DFT results

Q: What does ωB97M-V/SMD//B3LYP-D4 with no outer waters give for the neutral complex [MoO(C₄H₄O₆)(OH)(H₂O)₂] in water (distorted octahedral, doublet, ligand bound by 1 alcohol O and 1 carboxyl O, protonated at alcohol O and carboxyl O; ligand, in any protonation state: L-tartrate)?
A: The Wiberg bond order from Mo to the ligand's alcohol O is 0.65, the Wiberg bond order from Mo to the ligand's carboxyl O is 0.53, the Wiberg bond order from Mo to oxo is 1.90, the Wiberg bond order from Mo to hydroxide is 0.72, the lowest Wiberg bond order from Mo to water is 0.20 and the highest Wiberg bond order from Mo to water is 0.30.